Computed values

alpha-diplatinum silicide, Zn on the Pt site, 1 in every 16 substituted
functional: r²SCAN
substitution energy: 1.6 eV